CSi7 in Pmm2; DFT-r2SCAN; ρ_calc: 2.507 g/cm³; mean NN distance: 2.137 Å; cell parameter a: 3.635 Å; b-axis length: 7.352 Å; c: 5.170 Å; mean distance d_avg of the 4 nearest atoms from the C site: 2.009 Å
Nb2V3Cr in Cmmm; DFT-r2SCAN; ρ_calc: 7.419 g/cm³; mean NN distance: 2.536 Å; cell parameter a: 4.476 Å; b-axis length: 12.66 Å; c: 3.087 Å; mean V–neighbor distance (8 nearest neighbors): 2.665 Å
Rb3P in P6/mmm; DFT-r2SCAN; ρ_calc: 2.163 g/cm³; mean NN distance: 3.461 Å; cell parameter a: 6.143 Å; c: 6.751 Å; Rb-site bond distance averaged over the first neighbor shell: 3.522 Å
Ag1 Sr1 Te3 Y1 in Cmcm; DFT-r2SCAN; ρ_calc: 5.909 g/cm³; mean NN distance: 2.938 Å; cell parameter a: 4.433 Å; b-axis length: 14.77 Å; c: 11.45 Å; mean distance d_avg of the 10 nearest atoms from the Sr site: 3.607 Å
Au2TiAl in Fm-3m; DFT-PBEsol; ρ_calc: 12.01 g/cm³; mean NN distance: 2.761 Å; cell parameter a: 6.377 Å; mean distance d_avg of the 8 nearest atoms from the Au site: 2.761 Å
Ca2YCu3 in P4/mmm; DFT-r2SCAN; ρ_calc: 4.589 g/cm³; mean NN distance: 2.985 Å; cell parameter a: 3.522 Å; c: 10.49 Å; Cu-site bond distance averaged over the first neighbor shell: 3.190 Å
Hf1 Mo1 Si4 W2 in Pm; DFT-r2SCAN; ρ_calc: 10.61 g/cm³; mean NN distance: 2.520 Å; cell parameter a: 4.833 Å; b-axis length: 4.107 Å; c: 5.950 Å; conventional-cell β: 91.97 degrees
Ta1 V1 in P4/mmm, (3,3) superlattice; DFT-r2SCAN; ρ_calc: 12.20 g/cm³; mean NN distance: 2.703 Å; cell parameter a: 3.162 Å; c: 9.470 Å; mean Ta–neighbor distance (8 nearest neighbors): 2.812 Å; mean V–neighbor distance (8 nearest neighbors): 2.667 Å
La2Ir2Zn in Immm; DFT-r2SCAN; ρ_calc: 10.97 g/cm³; mean NN distance: 2.778 Å; cell parameter a: 4.299 Å; b-axis length: 5.942 Å; c: 8.622 Å; mean distance d_avg of the 10 nearest atoms from the Ir site: 2.964 Å
C1 N3 Nb2 V2 in Amm2; DFT-r2SCAN; ρ_calc: 7.182 g/cm³; mean NN distance: 2.140 Å; cell parameter a: 2.762 Å; b-axis length: 5.765 Å; c: 9.922 Å; mean distance d_avg of the 6 nearest atoms from the V site: 2.131 Å
Mo2 Ni1 Pt1 in P4/mmm; DFT-r2SCAN; ρ_calc: 13.14 g/cm³; mean NN distance: 2.638 Å; cell parameter a: 3.731 Å; c: 4.047 Å; mean distance d_avg of the 12 nearest atoms from the Pt site: 2.714 Å
As3 Ga3 In1 N1 in Cm; DFT-r2SCAN; ρ_calc: 5.610 g/cm³; mean NN distance: 2.240 Å; cell parameter a: 13.03 Å; b-axis length: 3.871 Å; c: 6.717 Å; conventional-cell β: 100.5 degrees